{"compound": "third transition state for In–As bond cleavage in In(OH)2(H2O)-AsH2 (InAs cluster model) by HCl in water", "system": "3 further explicit waters, etchant at 1 mol/L, its parts already together, a path on which the metal first binds the new group; at this point: In-As breaks", "method": "ωB97M-V/SMD//B3LYP-D4", "Wiberg index of the scissile In–As bond to the leaving group": 0.18, "partial charge on the central In from IAO population analysis [e]": 1.44, "IAO atomic charge on the departing As atom [e]": 0.17}
{"compound": "TS2 structure on the In–As cleavage pathway of InCl2(H2O)-AsH2 (a molecular model of InAs) reacting with H3PO4 in water", "system": "3 further explicit waters, etchant at 1 mol/L, a path on which the metal first binds the new group; at this point: H transfer", "method": "ωB97M-V/SMD//B3LYP-D4", "Wiberg index of the scissile In–As bond to the leaving group": 0.79, "partial charge on the central In from IAO population analysis [e]": 1.13, "IAO atomic charge on the departing As atom [e]": 0.17}
{"compound": "first transition state of In-As bond breaking in the aqueous etching of InAs by HF (modeled with the InCl2(H2O)-AsH2 cluster)", "system": "3 further explicit waters, etchant at 1 mol/L, a path on which the metal first binds the new group; at this point: In-F forms and H transfer", "method": "ωB97M-V/SMD//B3LYP-D4", "Wiberg index of the scissile In–As bond to the leaving group": 0.96, "partial charge on the central In from IAO population analysis [e]": 1.04, "IAO atomic charge on the departing As atom [e]": -0.12, "Wiberg bond order of the In–F bond being formed": 0.15}
{"compound": "first intermediate on the reaction path for In–As cleavage by HF2⁻(aq) in InAs modeled as the In(OH)2(H2O)-AsH2 cluster", "system": "3 further explicit waters, etchant at 1 mol/L, a path on which the metal first binds the new group; at this point: with the bond whole and a new group other than water on the metal", "method": "ωB97M-V/SMD//B3LYP-D4", "Wiberg index of the scissile In–As bond to the leaving group": 0.98, "partial charge on the central In from IAO population analysis [e]": 1.33, "IAO atomic charge on the departing As atom [e]": -0.13, "Wiberg bond order (WBO) of the new indium–fluorine bond": 0.40}
{"compound": "first transition state of In-As bond breaking in the aqueous etching of InAs by H3PO4 (modeled with the InCl2(H2O)-AsH2 cluster)", "system": "3 further explicit waters, etchant at 1 mol/L, a path on which the metal first binds the new group; at this point: In-O forms", "method": "ωB97M-V/SMD//B3LYP-D4", "Wiberg index of the scissile In–As bond to the leaving group": 0.96, "partial charge on the central In from IAO population analysis [e]": 1.01, "IAO atomic charge on the departing As atom [e]": -0.10, "Wiberg bond order of the In–O bond being formed": 0.13}
{"compound": "intermediate in the aqueous oxidation of the In-As bond of In(OH)2(H2O)-AsH2 (a cluster model of InAs) by Br2", "system": "3 further explicit waters, etchant at 1 mol/L, multistep oxidation; at this point: with the bond whole and no new group other than water on the metal after the oxidant has split", "method": "ωB97M-V/SMD//B3LYP-D4", "Wiberg index of the scissile In–As bond to the leaving group": 0.38, "partial charge on the central In from IAO population analysis [e]": 1.53, "IAO atomic charge on the departing As atom [e]": 0.48}
{"compound": "second intermediate in the aqueous oxidation of the In-As bond of In(OH)2(H2O)-AsH2 (a cluster model of InAs) by H2O2", "system": "3 further explicit waters, etchant at 1 mol/L, multistep oxidation; at this point: with the bond whole and no new group other than water on the metal after the oxidant has split", "method": "ωB97M-V/SMD//B3LYP-D4", "Wiberg index of the scissile In–As bond to the leaving group": 0.45, "partial charge on the central In from IAO population analysis [e]": 1.48, "IAO atomic charge on the departing As atom [e]": 0.74}
{"compound": "fourth transition state in the aqueous cleavage of the In-As bond of In(OH)2(H2O)-AsH2 (a cluster model of InAs) by water (helped by NH3)", "system": "3 further explicit waters, etchant at 1 mol/L, a path on which the metal first binds the new group; at this point: In-As breaks", "method": "ωB97M-V/SMD//B3LYP-D4", "Wiberg index of the scissile In–As bond to the leaving group": 0.17, "partial charge on the central In from IAO population analysis [e]": 1.53, "IAO atomic charge on the departing As atom [e]": 0.17}
{"compound": "second transition state for cleavage of the In–As bond in the InAs cluster model In(OH)2(H2O)-AsH2 by OH⁻ in water", "system": "3 further explicit waters, etchant at 1 mol/L, hydrolysis; at this point: H transfer", "method": "ωB97M-V/SMD//B3LYP-D4", "Wiberg index of the scissile In–As bond to the leaving group": 0.05, "partial charge on the central In from IAO population analysis [e]": 1.55, "IAO atomic charge on the departing As atom [e]": -0.38}